Calculated properties

With PBEsol ΔSCF on r2SCAN+rVV10 geometries, we obtain for a C atom (in C4H11O2Si; bonded to 2 H and 2 C) of the adsorbed product of the step O-Si(nPr)(OMe)2* + H2O → O-Si(nPr)(OH)(OMe)* + MeOH (earlier: Si(nPr)(OMe)3 binds at O-H and loses OMe as MeOH) on amorphous SiO₂ surface with OH at an areal density of 4.1 nm⁻² (coverage 0.69 per nm²) (remark: its lab check passed, but had no case like this; one small patch, and a learned potential made the glass; the surface is metastable, as it has a lower form; the product may have lower forms) a core-level C 1s binding energy (from the vacuum level of the adsorbate-free surface, calibrated to one measured line) of 290.04 eV.
With r2SCAN ΔSCF on r2SCAN+rVV10 geometries, we obtain for a C atom (bonded to 3 H and C) of intact adsorbed butanal on Ru(0001)-(2×2) with 0.25 ML of O in hcp sites (coverage 0.99 per nm²) (remark: its lab check passed, but had no case like this) a core-level C 1s binding energy (from the Fermi level, calibrated to one measured line) of 284.53 eV.